DFT results

[r²SCAN] MnFe₅Cd₄ (P4/mmm), fixed MnFe₅Ga₄ cell: mean density of states in a window of roughly ±0.2 eV centred on E_F = 0.488 states/eV per atom, spin polarization near the Fermi level = -29.13 %, max. atomic spin moment m_s = 2.471 μB
[HSE] NiAs-type AlAs, -2% equibiaxial strain in (0001): mean density of states in a window of roughly ±0.2 eV centred on E_F = 0.165 states/eV per atom, average band velocity magnitude at E_F = 6.696 10⁵ m/s, ⟨σ_∥⟩ (tension positive) = -3.816 GPa